| compound | symmetry | theory | result |
|---|---|---|---|
| orthorhombic CaAuInAl | Amm2, No. 38 | r²SCAN | computed band gap with spin-orbit coupling 0.00 eV |
| Y2Ni2Cu | Immm | r²SCAN | field gradient Vzz (Cu) 5.33 ×10²¹ V/m²; field gradient's asymmetry (Cu) 0.57; quadrupole coupling size (Cu) 28.4 MHz; highest NQR line (Cu) 14.9 MHz |
| rhombohedral SrAu₉Bi₂ | R3̄m, No. 166 | r²SCAN | electrons per atom (filled shells, Au 5d) 9.8; band centre from the Fermi level (filled shells, Au 5d) -4.40 eV; electrons per atom (filled shells, Bi 6s) 2.0; band centre from the Fermi level (filled shells, Bi 6s) -10.85 eV; electrons per atom (filled shells, Bi 6p) 3.3; band centre from the Fermi level (filled shells, Bi 6p) -3.10 eV |
| monoclinic TlSrCdBr₅ | C2/c, No. 15 | r2SCAN+rVV10 | mean Bader charge (Tl) 0.74 e; mean Bader charge (Sr) 1.59 e; mean Bader charge (Cd) 1.04 e; mean Bader charge (Br) -0.67 e |
| BaSr2Ga | I4/mmm | r²SCAN | volume 44.3 Å³ per atom |
| tetragonal VCr₂Pt₉ | P4/mmm, No. 123 | r²SCAN | energy of formation -0.41 eV per atom |
| triclinic C₃₄H₂₆Co₂N₈O₁₀ | P1̄, No. 2 | r2SCAN+rVV10 | mean Bader basin volume (Co) 11.5 Å³; mean Bader basin volume (C) 10.2 Å³; mean Bader basin volume (O) 17.1 Å³; mean Bader basin volume (N) 13.2 Å³; mean Bader basin volume (H) 5.2 Å³ |
| hexagonal ScRh₆P₄ | P6̄, No. 174 | r²SCAN | wavelength (dip in reflectance) 610 nm; reflectance (dip in reflectance) 48 % |